Simulation summary

MgHg2CdS4 (space group I-42m) (temperature: 300) was studied in HSE06, where its lattice thermal conductivity along c at 300 K by the Boltzmann equation in HSE06 equals 1.46 W/(m K).